Calculated properties

When the reaction Zr* + 4 F* + 4 CH4(g) → Zr vacancy + Zr(CH3)4(g) + 4 HF(g) at a top Zr atom (originally bonded to 6 F) on β-ZrF4 (100) surface (1.54 nm² surface cell) is calculated with RPBE//r²SCAN+rVV10 (remark: r2SCAN+rVV10 missed its lab check on which materials etch), the ΔE_rxn per atom removed (overall reaction) is 10.42 eV.

When the reaction Al* + 3 F* + iPrOH(g) → Al vacancy + AlF2(OiPr)(g) + HF(g) at a top Al atom (originally bonded to 3 O and 3 F) on fluorinated α-Al2O3(0001), with 15.3 F per nm² (1.37 nm² cell) is calculated with HSE06-D3(BJ)//r²SCAN+rVV10 (remark: r2SCAN+rVV10 missed its lab check on which materials etch), the ΔE_rxn per atom removed (overall reaction) is 5.04 eV.

We ran r²SCAN+rVV10 on the reaction Al* + 3 F* + Al(CH3)3(g) → Al vacancy + AlF2(CH3)(g) + AlF(CH3)2(g) at a top Al atom (originally bonded to 5 F) on AlF3 in amorphous form (1.39 nm² surface cell) (remark: this method missed its lab check on which materials etch; one site of one small amorphous model) and found that its ΔE_rxn per atom removed (overall reaction) is 3.99 eV.